* LiPd6As (P4/mmm): r2SCAN incompressibility 147 GPa
* tetragonal TaNi₃Ir₄ (I4/mmm): r2SCAN incompressibility 282 GPa
* orthorhombic CuPtAsSe₂ (Cmc2₁): r2SCAN incompressibility 106 GPa
* monoclinic As₂Se₃ (C2/m): r²SCAN+rVV10 incompressibility 28 GPa; vs observed: As2Se3 (amorphous): bulk modulus = 14 GPa
* Tb4SiSe3 (I4/mmm): r2SCAN incompressibility 81 GPa
* tetragonal TiNb₃ (P4/mmm): r2SCAN incompressibility 150 GPa
* orthorhombic Y₃Al₄ (Immm): PBEsol incompressibility 67 GPa
* rhombohedral MoF₃ (R-3c): r²SCAN+rVV10 incompressibility 36 GPa
* tetragonal AgCd₂InSe₄ (I-42m): r2SCAN incompressibility 51 GPa
* tetragonal NbTe₄ (P4/mcc): r2SCAN incompressibility 38 GPa
* rhombohedral AgZnAl₂ (R-3m): r2SCAN incompressibility 95 GPa
* Sc4TiCo5 (P4/mmm): r²SCAN+rVV10 incompressibility 115 GPa